Calculated properties

r2SCAN molecular dynamics run on tungsten (110) (clean starting surface, added fluorine coverage 7.1 nm⁻²), recoil ejection of WF from the surface, whole WF group kicked away from the surface along its normal, ligands shared with neighbours included, 10 W-W, 1 W-F and 1 F-W surface bonds, W 1.55 Å below the topmost atom, 0.85 nm² slab cell at 0 K, single trajectory, 11.99 eV recoil finished: rise of the WF (at 16.02 fs) = 0.530 Å, rise of the WF (at 33.33 fs) = 1.05 Å, rise of the WF (at 51.21 fs) = 1.52 Å, rise of the WF (at 74.23 fs) = 2.04 Å, rise of the WF (at 100.27 fs) = 2.53 Å, rise of the WF (at 134.67 fs) = 3.03 Å